Q: What does r2SCAN+rVV10 give for Cl$_{2}$ on θ-TaN(0001), clean Ta-terminated slab (coverage 1.12 per nm², reacted: split into 2 × Cl (on Ta), 1 Cl-Cl bond opened) (remark: the surface is metastable, as it has a lower form)?
A: The shortest bond from adsorbate Cl to surface Ta is 2.47 Å.